Crystal, Space group, System, Functional, Remark, Result
amorphous In-Ga-Zn oxide (In:Ga:Zn = 3:2:1), -, "In atom (bonded to 5 O; 3.13 Å from the defect) at an O vacancy (charge 0; the missing O was bonded to 1 In, 1 Ga and 1 Zn; nearest metals Zn at 1.5 Å, Ga at 1.7 Å, In at 2.5 Å, In at 3.1 Å and Ga at 3.4 Å)", r2SCAN meta-GGA, not checked against measurements; a learned potential made the glass; with the core hole its sign may differ, initial-state In 1s binding-energy shift (relative to its element's mean in the defect-free film) 0.46 eV; initial-state In 1s binding-energy shift (relative to the same atom without the defect) 0.03 eV
monoclinic hafnium oxide, -, "La–W complex (La_{Hf}–W_{Hf}), charge -2, spin 3/2, about C1 symmetry, nucleus: La with 7 O at 2.24 to 2.48 Å, part of the defect, 3.83 Å from the atom with the most spin", r2SCAN on HSE06 geometries, -, net spin on the atom (in its Voronoi cell) 0.013 electrons
monoclinic ZrO2, P21/c, "Au on Zr's site, net spin 0 μB at charge -1 and 1 μB at charge -2", HSE06 hybrid DFT, such energies were too low in their lab check, vertical emission energy if radiative (electron capture at charge -1) 0.64 eV; vertical photoionization energy (electron release from charge -2) 3.30 eV
a-InZnO (In:Zn = 1:1), -, "O atom (bonded to 4 In; 3.37 Å from the defect) at interstitial H (charge -1; as a hydroxyl; nearest metals In at 2.6 Å, Zn at 2.6 Å, In at 2.6 Å, In at 2.9 Å and Zn at 2.9 Å)", LAK on r2SCAN geometries, "such values missed their lab check; a learned potential made the glass; metals trap two of the electrons, and in HSE06 such forms are almost never as stable as charge +1; includes a lasting rearrangement of the glass", quadrupole coupling C_Q of ¹⁷O 1.84 MHz
amorphous In-Ga-Zn-O (In:Ga:Zn = 2:3:1), -, "O atom (bonded to 1 In and 2 Ga; 3.75 Å from the defect) at an O vacancy holding two H (charge +2; as one H on metal and a hydroxyl; the missing O was bonded to 2 In and 1 Ga; nearest metals Ga at 1.8 Å, In at 2.1 Å, In at 2.5 Å, Ga at 2.9 Å and Zn at 3.1 Å)", r2SCAN meta-GGA, such values missed their lab check; a learned potential made the glass, quadrupole coupling C_Q of ¹⁷O 4.50 MHz; field-gradient asymmetry η 0.57
F/Rh(111) with 16.1 F atoms nm⁻² adsorbed on the originally clean surface, -, "removal of one surface atom as RhF3(g), surface area of 0.75 nm² per cell", RPBE//r2SCAN+rVV10, "not checked against measurements; a rebuilt layer, which a real surface needn't reach; an upper bound; r2SCAN+rVV10's magnetism here may be an artefact", "removal energy (at the easiest site found, with any ligands taken from the surface) 1.56 eV"
bare NiO(100) surface, -, "ligand transfer O* + CCl4 → O-CCl3* + Cl*, which hands Cl to a top Ni atom (originally bonded to 5 O), surface area of 1.38 nm² per cell", rev-vdW-DF2//r2SCAN+rVV10, not checked against measurements, "adsorption energy before reaction (negative if bound) -0.69 eV; reaction energy (from the separated reactants to the product, at the best site found) -1.75 eV"
transition state in the aqueous cleavage of the Si-Si bond of SiH(SiH3)2-SiH3 (a cluster model of silicon) by water, -, "4 further explicit waters, in pure water, direct path with no adduct; at this point: Si-O forms, Si-Si breaks and H transfer", B3LYP-D4/C-PCM, -, Si-Si distance (bond to the leaving group) 3.040 Å; magnitude of the imaginary frequency 95 cm-1; Si-O distance (forming bond) 1.727 Å; angle between the forming bond and the bond to the leaving group 80 degrees
α-Al2O3, R-3c, "Y on Al's site next to Y on Al's site, in its lowest form at each charge", HSE06 hybrid DFT, the supercell may bias an open shell's anisotropy; not checked against measurements, "slope of the formation energy with tensile biaxial strain in the (001) plane (charge -1, Fermi level at the valence band top) -957 meV/%; slope of the formation energy with tensile strain under uniaxial stress along [100] (charge -1, Fermi level at the valence band top, minimum over orientations) -392 meV/%; slope of the formation energy with tensile strain under uniaxial stress along [100] (charge -1, Fermi level at the valence band top, maximum over orientations) -278 meV/%"
zinc-blende InP, F-43m, "Ga on P's site, charge 0, spin 1, about C3v symmetry, nucleus: P with 4 In at 2.53 to 2.56 Å, 4.34 Å from the atom with the most spin, mean of 3 alike", HSE06 hybrid DFT, the ground state is unsure, net spin on the atom (in its Voronoi cell) 0.026 electrons; net s spin on the atom (in its PAW sphere) 0.001 electrons; net p spin on the atom (in its PAW sphere) 0.013 electrons; net d spin on the atom (in its PAW sphere) 0.001 electrons
amorphous In-Ga-Zn-O (In:Ga:Zn = 1:4:1), -, "O atom (bonded to 3 Ga; 3.54 Å from the defect) at an O vacancy (charge 0; the missing O was bonded to 3 Ga; nearest metals Ga at 1.2 Å, Ga at 1.7 Å, Ga at 3.0 Å, Zn at 3.1 Å and Ga at 3.5 Å)", r2SCAN meta-GGA, such values missed their lab check; a learned potential made the glass, quadrupole coupling C_Q of ¹⁷O 5.31 MHz; field-gradient asymmetry η 0.64
Nb4N3, #139, "vacancy-assisted La migration, on the Nb sublattice, in a pair with one Nb vacancy", r2SCAN meta-GGA, this method missed its lab check, activation energy of diffusion at a fixed vacancy concentration 3.23 eV